Computed values

r²SCAN predicts that rhombohedral MoNbN₂ (space group R3̄m) (under an applied pressure of 12 GPa) has a lattice constant a of 3.103 Å, a lattice constant c of 14.52 Å, a density of 8.919 g/cm³, a mean distance to the nearest neighbour of 2.161 Å, a shortest distance from Mo to its first shell of neighbours of 2.164 Å and a longest distance from Mo to its first shell of neighbours of 2.164 Å.